* ZrNCl, nanosheet, uniaxially strained in-plane by -0.75%, normal to a shortest lattice vector: SevenNet-0 (machine-learned potential) lowest optical phonon at the zone centre (negative if imaginary) 99.19 cm⁻¹
* W2Mo2S5Se3 (space group P3m1), (0001) biaxial strain, ε = +2.4%: GFN1-xTB (tight binding) (remark: doubtful: it relaxed to a cell whose proportions differ from the given one's by over 8%) lowest optical phonon at the zone centre (negative if imaginary) 13.18 cm⁻¹
* Sc2AlN3 (space group I4/mmm), [110] axis strained uniaxially by +2%: r2SCAN lowest optical phonon at the zone centre (negative if imaginary) -159.2 cm⁻¹
* ferroelectric LiTaO3: PET-MAD-S 1.6+D3(BJ) (machine-learned potential) lowest optical phonon at the zone centre (negative if imaginary) 145.6 cm⁻¹